Computed values

* platinum sulfide Pt3S4 [R-3m]: vdW-DF-cx volume per atom 17.4 Å3/atom
* ZnGa2GeN4 [I-42m]: hybrid DFT (HSE06) hole Fermi surface complexity factor (HSE06) 1.6, HSE06 hole effective mass along the lightest direction 0.78 m0, largest eigenvalue of the HSE06 hole effective mass tensor 1.00 m0, minimum vertical separation between the two highest valence bands near the VBM (HSE06) 0.01 eV, assured p-type complexity factor at the HSE06 level 1.6, assured HSE06 hole DOS effective mass 1.27 m0
* barium gallium arsenide BaGa2As2 [P21/c]: hybrid DFT (HSE06) theoretical direct gap E_g^dir 1.82 eV, theoretical band gap in the presence of spin-orbit coupling 1.66 eV
* Ca5Ge2N6 [C2/c], (11-1) slab: r²SCAN+rVV10 surface energy γ 1.21 J/m²